Computed values

According to r²SCAN, In3Pd2Co4Sc3 (P-3m1) has an elastic shear modulus of 64 GPa and a Young's modulus E of 163 GPa.
According to r²SCAN+rVV10, Ti2NiTe5 (P-3m1) (remark: the magnetic order is undecided) has a site magnetic moment (max.) of 0.30 μ_B, a saturation magnetic polarisation Js of 0.00 T, an absolute spin polarisation at the Fermi level of 0.00 % and a ferromagnetic stabilization energy relative to the lowest competing magnetic order of -1 meV per magnetic atom.
At the r²SCAN level, Cu3GeO4 (C2/m) shows a calculated band-gap energy of 0.7 eV.
When Ga2O3 (C2/m) is measured, the band gap is 4.98 eV. According to r²SCAN+rVV10, Ga2O3 (Pnma) (no spin) has a calculated band-gap energy of 2.1 eV.
According to r²SCAN+U, VInO3 (Pcca) has a volume of 12 Å³ per atom.
According to r²SCAN, the (11-21) surface of Cr2N (P-31m) has a surface energy σ of 1.7 J m⁻².
According to r²SCAN, Sn2Al3Nb15 (R32) has a total magnetic moment per atom of 0.0 μB/atom.
At the r²SCAN+rVV10 level, MoLa3As5 (P21/c) shows a mass per unit volume of 6.32 g/cm³, an E_compound − E_competing phases of 96 meV atom⁻¹, a cohesive energy Ec of 5.00 eV atom⁻¹ and a density of states at the Fermi level of 0.26 per eV per atom.
According to r²SCAN+rVV10, Sn3PtO5 (P2/m) has an enthalpy of formation of -1.7 eV atom⁻¹.
According to r²SCAN+DMFT at 600 K with a fixed double counting, IrMnTi2 (Fm-3m) (double counting: fixed, bands: r2scan, kelvin: 600) has a relative DMFT spectral weight of the magnetic ions at the poorer gap edge (taken as 0 for no gap or a gap set by a wide band) of 0.00 %.
According to r²SCAN, WCrCoCaSe6 (P1) has a volume of 22 Å³ per atom.
According to r²SCAN, K4MoO4 (P-421c) has a mass per unit volume of 3.23 g/cm³, an E_compound − E_competing phases of 64 meV atom⁻¹ and a cohesive energy Ec of 4.01 eV atom⁻¹.
At the r²SCAN level, Cu2WBa (Pmma) shows a mass per unit volume of 8.28 g/cm³, an E_compound − E_competing phases of 102 meV atom⁻¹, a cohesive energy Ec of 4.37 eV atom⁻¹ and a density of states at the Fermi level of 0.48 per eV per atom.
At the r²SCAN level, AlHg3CuO5 (P21) shows a calculated Eg^dir of 1.13 eV.
At the r²SCAN level, Al6Ir7Mn3 (P4mm) shows a mass per unit volume of 12.75 g/cm³, an E_compound − E_competing phases of 24 meV atom⁻¹, a cohesive energy Ec of 5.91 eV atom⁻¹ and a density of states at the Fermi level of 0.21 per eV per atom.
According to DD-r²SCANH with spin-orbit coupling, TlNaBr4 (P212121) has a calculated band-gap energy of 3.6 eV.
According to r²SCAN, MoSi (P4/nmm) has a total magnetic moment per atom of 0.0 μB/atom.
According to r²SCAN+rVV10, BaBiS2F (Aem2) has a mass per unit volume of 5.73 g/cm³, an E_compound − E_competing phases of 18 meV atom⁻¹ and a cohesive energy Ec of 4.37 eV atom⁻¹.
According to r²SCAN, ZrAl2NiN4 (P3m1) has a volume of 11 Å³ per atom.
According to r²SCAN+rVV10, In3SbS4 (P21/m) has an enthalpy of formation of -0.6 eV atom⁻¹.
At the r²SCAN level, Au4ZrO4 (P21) shows a total magnetic moment per atom of 0.0 μB/atom.
According to r²SCAN, Zn2KPo2 (P1) has a volume of 32 Å³ per atom.
According to r²SCAN+rVV10, VSnO3F (P21) (remark: the magnetic order is undecided) has a site magnetic moment (max.) of 1.54 μ_B, a saturation magnetic polarisation Js of 0.34 T, an absolute spin polarisation at the Fermi level of 95 % and a ferromagnetic stabilization energy relative to the lowest competing magnetic order of 0.0 meV per magnetic atom.
According to r²SCAN+rVV10, ErH2(BH4) (I4/mmm) (remark: 4f levels left out) has a calculated band-gap energy of 2.0 eV.